[PBE+D3(BJ)] MgSn2O5 (Cmcm), (001) surface, 15.3 Å film: E_vac − E_VBM = 6.30 eV
[DFT (PBEsol)] copper (Cu), (110) surface, 6.3 Å film: surface energy = 1.87 J/m²; vs experiment: Cu (Fm-3m): mean surface energy = 1.67 J/m²
[r2SCAN meta-GGA] LaSiGeTaO8 (I-4m2) (remark: doubtful): conduction-band effective mass = 2.27 m_e
[WC] Zn2Cd2Se2STe (Pmm2) (remark: doubtful: it includes the strain energy of another functional's geometry): ΔE_mix vs. Pmm2 Cd4Se2STe and Pmm2 Zn4Se2STe = 13.27 meV/atom
[r²SCAN0] ordered Sc0.5Al0.5N (R-3m): calculated VBM–CBM gap = 3.02 eV
[r²SCAN+rVV10] ferrite (iron), (001) surface, 21.2 Å film (remark: doubtful: it includes the strain energy of another functional's geometry): surface energy = 2.61 J/m²; vs experiment: Fe (α (bcc), Im-3m): mean surface energy = 2.2 J/m²
[DFT (PBEsol)] cobalt (Co) (Fm-3m), point defect V_Co⁰, 27-atom cell, from the pure elements: defect formation energy = 2.04 eV; vs experiment: Co (fcc, Fm-3m): vacancy formation energy = 1.25 eV (polycrystal, 833 to 1333 K, inferred from quenched-in internal friction, attribution to single vacancies uncertain, quenching)
[SevenNet-0 (machine-learned potential)] In2BiGaO6 (R3): polycrystalline shear modulus in the Voigt-Reuss-Hill approximation = 48.84 GPa, modulus of elasticity (Hill average) = 130.2 GPa, elastic stiffness coefficient c11 = 230.8 GPa, elastic stiffness coefficient c12 = 128.4 GPa, elastic stiffness coefficient c13 = 81.79 GPa, elastic stiffness coefficient c33 = 159.5 GPa